Simulation summary

crystal & theory & remark & result \\
\hline
Pt(111) on BaO(001) (rock salt structure) & r2SCAN+rVV10 & - & interface distance d$_{int}$ 2.37 Å \\
Fm-3m Rh(111) on P42/nmc ZrO2(101) & r2SCAN+rVV10 with HSE06 band edges & this method failed a lab check: a barrier's change between two metals on one substrate & φ$_{Bn}$ 2.32 eV; φ$_{Bp}$ 3.37 eV \\
ScSi deposited on 3C-SiC (001) & DFT (r2SCAN) & - & interface energy 2.24 J/m² \\
Si$_{2}$CN$_{4}$ (100)/GeAsSe (001) & r2SCAN+rVV10 & - & work of interfacial separation 0.28 J/m²; shortest interatomic distance across the interface 1.87 Å; interface dipole (ID) 0.36 eV \\